Calculated properties

formula & case & theory & remark & result \\
\hline
CHF3 adsorbed on H-terminated Si(111), with one H on each top Si atom & undissociated, 0.87 molecules/nm² & r2SCAN+rVV10 & - & surface deformation energy 0.00 eV; adsorbate deformation energy 0.00 eV; interaction energy (E_int) of the distorted fragments, adsorbate and surface -0.14 eV; E_c^nl contribution to E_ads -0.11 eV; ΔZPE_ads 0.01 eV; largest harmonic wavenumber of the adsorbed species 3095 cm⁻¹ \\
SiMe3Cl adsorbed on hydroxylated monoclinic HfO2(-111), with 2.3 terminal OH, 2.3 bridging OH and 2.3 H2O per nm² & undissociated, 0.76 molecules/nm² & r2SCAN+rVV10 & - & surface deformation energy 0.08 eV; adsorbate deformation energy 0.03 eV; interaction energy (E_int) of the distorted fragments, adsorbate and surface -0.79 eV; E_c^nl contribution to E_ads -0.37 eV \\
BiPh3 adsorbed on α-cristobalite SiO2(101) with 4.9 single silanols per nm² & undissociated, 0.61 molecules/nm² & r2SCAN+rVV10 & - & surface deformation energy 0.15 eV; adsorbate deformation energy 0.08 eV; interaction energy (E_int) of the distorted fragments, adsorbate and surface -1.30 eV; E_c^nl contribution to E_ads -0.65 eV \\
Ti(OiPr)4 adsorbed on a free sheet of graphene & undissociated, 0.68 molecules/nm² & r2SCAN+rVV10 & - & surface deformation energy 0.00 eV; adsorbate deformation energy 0.05 eV; interaction energy (E_int) of the distorted fragments, adsorbate and surface -0.95 eV; E_c^nl contribution to E_ads -0.66 eV \\
H2S(ads) on a-InGaZnO4, OH site density 6.9 /nm² & undissociated, 0.86 molecules/nm² & r2SCAN+rVV10 & one small patch, and a learned potential made the glass; the surface is metastable, as it has a lower form; at best metastable, as a reacted form is lower in r2SCAN+rVV10 & surface deformation energy 0.16 eV; adsorbate deformation energy 0.03 eV; interaction energy (E_int) of the distorted fragments, adsorbate and surface -0.82 eV; E_c^nl contribution to E_ads -0.23 eV; ΔZPE_ads 0.07 eV; largest harmonic wavenumber of the adsorbed species 2619 cm⁻¹ \\
SiMe2Cl2 adsorbed on bare RuAl(110) & coverage 1.00 per nm², intact & r2SCAN+rVV10 & at best metastable, as a reacted form is lower in r2SCAN+rVV10 & surface deformation energy 0.07 eV; adsorbate deformation energy 0.02 eV; interaction energy (E_int) of the distorted fragments, adsorbate and surface -1.07 eV; E_c^nl contribution to E_ads -0.45 eV \\
Si2H6 on the clean Ta-terminated (0001) surface of θ-TaN & undissociated, 1.12 molecules/nm² & r2SCAN+rVV10 & partly dissociated, with a bond stretched by over 18%; the surface is metastable, as it has a lower form; at best metastable, as a reacted form is lower in r2SCAN+rVV10 & surface deformation energy 0.14 eV; adsorbate deformation energy 3.62 eV; interaction energy (E_int) of the distorted fragments, adsorbate and surface -9.67 eV; E_c^nl contribution to E_ads -0.49 eV \\
Ta(NtBu)(NEt2)3 adsorbed on Si0.5Ge0.5(100)-(2×1), with one H on each dimer atom & undissociated, 0.41 molecules/nm² & r2SCAN+rVV10 & one random arrangement of the alloy & surface deformation energy 0.01 eV; adsorbate deformation energy 0.01 eV; interaction energy (E_int) of the distorted fragments, adsorbate and surface -0.82 eV; E_c^nl contribution to E_ads -0.66 eV \\
ClF3 on hydroxylated wz-ZnO(10-10) (3.0 terminal OH, 3.0 bridging OH, 3.0 H2O per nm²) & undissociated, 0.75 molecules/nm² & r2SCAN+rVV10 & partly dissociated, with a bond stretched by over 18%; at best metastable, as a reacted form is lower in r2SCAN+rVV10; a bond of the surface opens & surface deformation energy 1.29 eV; adsorbate deformation energy 1.04 eV; interaction energy (E_int) of the distorted fragments, adsorbate and surface -3.56 eV; E_c^nl contribution to E_ads -0.24 eV; ΔZPE_ads 0.02 eV; largest harmonic wavenumber of the adsorbed species 618 cm⁻¹ \\
AlMe3 adsorbed on AlN(10-10), with one NH2 on each top Al and one H on each top N & undissociated, 1.08 molecules/nm² & r2SCAN+rVV10 & - & surface deformation energy 0.49 eV; adsorbate deformation energy 0.46 eV; interaction energy (E_int) of the distorted fragments, adsorbate and surface -2.41 eV; E_c^nl contribution to E_ads -0.37 eV \\
SiH2(NEt2)2 adsorbed on hydroxylated α-Al2O3(0001), with 15.3 bridging OH per nm² & undissociated, 0.73 molecules/nm² & r2SCAN+rVV10 & - & surface deformation energy 0.01 eV; adsorbate deformation energy 0.08 eV; interaction energy (E_int) of the distorted fragments, adsorbate and surface -0.92 eV; E_c^nl contribution to E_ads -0.59 eV \\
MgCp2 adsorbed on bare MgO(100) & undissociated, 0.71 molecules/nm² & r2SCAN+rVV10 & - & surface deformation energy 0.04 eV; adsorbate deformation energy 0.00 eV; interaction energy (E_int) of the distorted fragments, adsorbate and surface -0.62 eV; E_c^nl contribution to E_ads -0.32 eV \\
Si2H6 adsorbate on NH2/NH-terminated β-Si3N4(0001) (6.0 NH2 nm⁻², 6.0 NH nm⁻²) & undissociated, 0.67 molecules/nm² & r2SCAN+rVV10 & - & surface deformation energy 0.03 eV; adsorbate deformation energy 0.02 eV; interaction energy (E_int) of the distorted fragments, adsorbate and surface -0.39 eV; E_c^nl contribution to E_ads -0.27 eV \\
In(NMe2)3 adsorbed on bare β-Ga2O3(010) & undissociated, 0.73 molecules/nm² & r2SCAN+rVV10 & the surface is metastable, as it has a lower form & surface deformation energy 1.99 eV; adsorbate deformation energy 1.82 eV; interaction energy (E_int) of the distorted fragments, adsorbate and surface -9.86 eV; E_c^nl contribution to E_ads -0.94 eV \\
atomic Cl adsorbed on hydroxylated anatase TiO2(001), with 4.7 terminal OH per nm² & at an adsorbate coverage of 0.78 per square nanometre & r2SCAN+rVV10 & the real surface's reconstruction is left out & surface deformation energy 0.16 eV; interaction energy (E_int) of the distorted fragments, adsorbate and surface -0.83 eV; E_c^nl contribution to E_ads -0.10 eV; ΔZPE_ads 0.02 eV; largest harmonic wavenumber of the adsorbed species 167 cm⁻¹ \\
EtOH adsorbed on bare bixbyite In2O3(111) & undissociated, 0.56 molecules/nm² & r2SCAN+rVV10 & - & surface deformation energy 0.09 eV; adsorbate deformation energy 0.06 eV; interaction energy (E_int) of the distorted fragments, adsorbate and surface -1.39 eV; E_c^nl contribution to E_ads -0.26 eV \\
IF5 adsorbed on bare Cu(111) & coverage 1.14 per nm², intact & r2SCAN+rVV10 & partly dissociated, with a bond stretched by over 18% & surface deformation energy 0.21 eV; adsorbate deformation energy 5.15 eV; interaction energy (E_int) of the distorted fragments, adsorbate and surface -8.15 eV; E_c^nl contribution to E_ads -0.53 eV; ΔZPE_ads -0.06 eV; largest harmonic wavenumber of the adsorbed species 453 cm⁻¹ \\
HfCp(NMe2)3 adsorbed on Mo(110), with half a layer of O in threefold hollows (2×1) & coverage 0.89 per nm², intact & r2SCAN+rVV10 & at best metastable, as a reacted form is lower in r2SCAN+rVV10 & surface deformation energy 0.80 eV; adsorbate deformation energy 2.98 eV; interaction energy (E_int) of the distorted fragments, adsorbate and surface -5.74 eV; E_c^nl contribution to E_ads -1.42 eV \\
SiH2Cl2(ads) on bare monoclinic-phase ZrO2(-111) & undissociated, 0.75 molecules/nm² & r2SCAN+rVV10 & at best metastable, as a reacted form is lower in r2SCAN+rVV10 & surface deformation energy 1.28 eV; adsorbate deformation energy 2.89 eV; interaction energy (E_int) of the distorted fragments, adsorbate and surface -5.70 eV; E_c^nl contribution to E_ads -0.40 eV; ΔZPE_ads 0.04 eV; largest harmonic wavenumber of the adsorbed species 2240 cm⁻¹ \\
aniline adsorbed on bare Ti(0001) & coverage 0.84 per nm², intact & r2SCAN+rVV10 & the slab's magnetism is unchecked; the slab's magnetism is probably much exaggerated & surface deformation energy 0.49 eV; adsorbate deformation energy 6.21 eV; interaction energy (E_int) of the distorted fragments, adsorbate and surface -10.80 eV; E_c^nl contribution to E_ads -0.71 eV \\
InMe3 adsorbed on Ir(111), with a quarter layer of O in fcc hollows (2×2) & undissociated, 0.98 molecules/nm² & r2SCAN+rVV10 & at best metastable, as a reacted form is lower in r2SCAN+rVV10 & surface deformation energy 0.01 eV; adsorbate deformation energy 0.20 eV; interaction energy (E_int) of the distorted fragments, adsorbate and surface -1.44 eV; E_c^nl contribution to E_ads -0.67 eV \\
SiMe2(NMe2)2 adsorbed on TiN(111), with a full layer of O in the places of the next N & undissociated, 1.08 molecules/nm² & r2SCAN+rVV10 & an idealized termination; a bond of the surface opens & surface deformation energy 1.69 eV; adsorbate deformation energy 0.62 eV; interaction energy (E_int) of the distorted fragments, adsorbate and surface -3.82 eV; E_c^nl contribution to E_ads -0.62 eV \\
H2O on 1 ML OH-capped 4H-SiC(0001) (one OH atop each top Si) & undissociated, 1.02 molecules/nm² & r2SCAN+rVV10 & an idealized termination & surface deformation energy 0.26 eV; adsorbate deformation energy 0.01 eV; interaction energy (E_int) of the distorted fragments, adsorbate and surface -0.75 eV; E_c^nl contribution to E_ads -0.10 eV; ΔZPE_ads 0.11 eV; largest harmonic wavenumber of the adsorbed species 3778 cm⁻¹ \\
CoCp2 adsorbed on bare Ru(0001) & undissociated, 0.99 molecules/nm² & r2SCAN+rVV10 & - & surface deformation energy 0.12 eV; adsorbate deformation energy 0.49 eV; interaction energy (E_int) of the distorted fragments, adsorbate and surface -2.52 eV; E_c^nl contribution to E_ads -0.78 eV \\
AlMe3 adsorbed on GaN(10-10), with one F on each top Ga and one H on each top N & coverage 1.01 per nm², intact & r2SCAN+rVV10 & at best metastable, as a reacted form is lower in r2SCAN+rVV10 & surface deformation energy 0.12 eV; adsorbate deformation energy 0.25 eV; interaction energy (E_int) of the distorted fragments, adsorbate and surface -1.51 eV; E_c^nl contribution to E_ads -0.37 eV \\